Calculated properties

Formula	Symmetry	System	Theory	Result	experiment
Li2NbO6Ta	No. 146	(0001)-plane biaxial strain: +2%	DFT (PBEsol)	unit-cell parameter a 5.240 Å; lattice constant c 13.64 Å; crystal density 5.894 g/cm^3; ⟨d_NN⟩ 1.949 Å; minimum first-shell distance around Ta 1.914 Å; longest Ta bond length in the first coordination shell 2.084 Å	-
rock-salt SbSc	No. 225	-	DFT (PBE)	second-order elastic constant C44 23.50 GPa; polycrystalline Poisson's ratio ν (Hill average) 0.272; longitudinal sound velocity v_l (polycrystalline) 4.576 km/s; v_t (polycrystal) 2.561 km/s; Θ_D (elastic) 288.1 K	-
Ga2Al3P2As3	Imm2	-	DFT (PBEsol)	CBM effective mass 0.20 mₑ	-
C3GeSi4	No. 215	-	DFT (PBE)	mean atomic volume 12.8 A^3/atom	-
Ti3Zn	Pmm2	-	DFT (PBEsol)	electronic DOS in a window of about ±0.2 eV centered on the Fermi energy 1.036 states/eV per atom; average Fermi velocity 1.519 10⁵ m/s	-
BaCaHf2O6	No. 123	-	DFT (PBEsol)	formation energy from the elements -3.40 eV/atom	-
cinnabar (HgS)	No. 154	(0001)-plane biaxial strain: -1%	DFT (r2SCAN)	computed minimum vertical band gap 1.453 eV	unstrained HgS (cinnabar (alpha), P3121): band gap = 2.1 eV (direct)
CoPd	No. 166	(10-10)-plane biaxial strain: +1.5%	DFT (PBEsol)	unit-cell parameter a 2.633 Å; lattice constant c 12.87 Å; crystal density 10.52 g/cm^3; ⟨d_NN⟩ 2.633 Å; minimum first-shell distance around Co 2.633 Å; longest Co bond length in the first coordination shell 2.687 Å	-
CuN2RbSc	No. 115	-	PW91	electronic DOS in a window of about ±0.2 eV centered on the Fermi energy 0.699 states/eV per atom; largest on-site spin moment 0.000 Bohr magnetons	-
HfO4Ti	No. 4	-	DFT (PBEsol)	unit-cell parameter a 4.945 Å; lattice parameter b 5.034 Å; lattice constant c 5.113 Å; crystal density 7.682 g/cm^3; ⟨d_NN⟩ 1.984 Å; angle β between the conventional lattice vectors a and c 99.51 deg	HfO4Ti (Pbcn): density = 7.21 g/cm³
Mg6SSeTe4	No. 143	-	HSE06@PBE	computed energy gap 2.78 eV	-
Ge2SSe3Sn2	No. 6	-2.4% axial strain in the [100] direction	PBEsol0	computed energy gap 1.59 eV	-